DFT results

[DFT (PBEsol)] Au3InO2 in R-3m, (0001) surface plane, d_slab = 10.1 Å: density of states within about 0.2 eV of the Fermi level = 0.025 states/eV per atom